Computed values

Within PET-OMat-S (machine-learned potential), TlGeSbCl<sub>6</sub> (space group #149) is found to have a formation energy of -1.08 eV per atom.

Within PBEsol, ordered Mg<sub>0.4</sub>Cd<sub>0.2</sub>Zn<sub>0.4</sub>Te (space group #160) (remark: without LO-TO splitting) is found to have a highest zone-center phonon frequency of 283 cm⁻¹.